Simulation summary

aqueous cleavage of the Si-O bond of Si(CH2Cl)(OH)2-OSiH3 (a cluster model of a low-k film or a silane's monolayer) by H3PO4, 3 further explicit waters, etchant at 1 mol/L, associative path by PBE0-D3(BJ)/SMD//B3LYP-D4 (remark: this method missed its lab check; the change with temperature is unreliable) -> log10 of the Eyring rate per bond in s⁻¹ (80 °C, 1 mol/L of etchant) 0.3, log10 of the Eyring rate per bond in s⁻¹ (160 °C, 1 mol/L of etchant) 0.5
cleavage of the Si–O bond in SiH3-OH by aqueous HF, 3 further explicit waters, etchant at 1 mol/L, associative path by PBE0-D3(BJ)/SMD//B3LYP-D4 (remark: this method missed its lab check; the change with temperature is unreliable) -> log10 of the Eyring rate per bond in s⁻¹ (80 °C, 1 mol/L of etchant) 4.1
aqueous etch step in which OH⁻ breaks the Si-N bond of SiF2-NH in silicon nitride modeled as the ring cluster SiF2NH(SiH2NH)2, 3 further explicit waters, etchant at 1 mol/L, associative path by PBE0-D3(BJ)/SMD//B3LYP-D4 (remark: this method missed its lab check; the change with temperature is unreliable; ωB97M-V's Si-N barriers are far below those from measured etch rates) -> log10 of the Eyring rate per bond in s⁻¹ (80 °C, 1 mol/L of etchant) 2.5
reaction of NH2OH, via its O atom, with the Ga2O3 cluster model Ga(OH)2(H2O)-OGa(OH)2(H2O) that breaks the Ga–O bond in aqueous solution, 3 further explicit waters, etchant at 1 mol/L, a path on which the metal first binds the new group by PBE0-D3(BJ)/SMD//B3LYP-D4 (remark: this method missed its lab check; the change with temperature is unreliable; the metal has fewer neighbors than in many solids, so may react far more easily than its film; the metal may hold too few waters; ωB97M-V's barriers on metals are below measured ones; forms with a further bridge, which can be much lower, were left out) -> log10 of the Eyring rate per bond in s⁻¹ (80 °C, 1 mol/L of etchant) 6.8
the aqueous cleavage of the Si-C bond of Si(OSiH3)3-CH3 (a cluster model of a low-k organosilicate) by F⁻ with NH4⁺, 3 further explicit waters, etchant at 1 mol/L, its parts already together, direct path with no adduct by r²SCAN-D4/SMD//B3LYP-D4 (remark: this method missed its lab check; the change with temperature is unreliable) -> log10 of the Eyring rate per bond in s⁻¹ (80 °C, 1 mol/L of preassociated etchant) -13.9
the aqueous cleavage of the Ta-O bond of TaO(OH)2-OTaO(OH)2 (a cluster model of Ta2O5) by HCl, 3 further explicit waters, etchant at 1 mol/L, its parts already together, a path on which the metal first binds the new group by LC-ωPBE-D3(BJ)/SMD//B3LYP-D4 (remark: this method missed its lab check; the change with temperature is unreliable; rough, as its top isn't a saddle; the metal has fewer neighbors than in many solids, so may react far more easily than its film; the metal may hold too few waters; ωB97M-V's barriers on metals are below measured ones; forms with a further bridge, which can be much lower, were left out) -> log10 of the Eyring rate per bond in s⁻¹ (80 °C, 1 mol/L of preassociated etchant) 7.5
reaction in which OH⁻ cleaves the B–O bond of the borosilicate glass model fragment B(OH)2-OSi(OH)3 in an aqueous medium, 3 further explicit waters, etchant at 1 mol/L, associative path by r²SCAN-D4/SMD//B3LYP-D4 (remark: this method missed its lab check; the change with temperature is unreliable) -> log10 of the Eyring rate per bond in s⁻¹ (80 °C, 1 mol/L of etchant) 6.5
aqueous oxidation of the Si-Si bond of SiH3-SiH3 (a cluster model of silicon) by H2SO5, 3 further explicit waters, etchant at 1 mol/L, its parts already together, one-step oxidation by ωB97M-V/C-PCM//B3LYP-D4 (remark: this method missed its lab check; the change with temperature is unreliable) -> log10 of the Eyring rate per bond in s⁻¹ (80 °C, 1 mol/L of preassociated etchant) -9.2, log10 of the Eyring rate per bond in s⁻¹ (130 °C, 1 mol/L of preassociated etchant) -7.4